DFT results

monoclinic ZrO2 in P2_1/c, #14, substitutional Os on the Zr site, charge +2, spin 1, about C1 symmetry, nucleus: Zr with 7 O at 2.04 to 2.27 Å, 3.46 Å from the atom with the most spin by HSE06 (remark: hardly checked against measurements for such a metal; the isotropic part is numerically unsure by about 3 MHz; the isotropic part lacks core polarization) => isotropic component of the ⁹¹Zr hyperfine tensor -6.39 MHz